Formula; Space group; Method; Remark; Theoretical lowest direct bandgap [eV]
ZrS2; Fm-3m; GFN1-xTB (tight binding); doubtful: the gap is so narrow that the bands may be crossed or inverted; 0.075
Na2ZrMoO6; R3; DFT-PBE; -; 2.086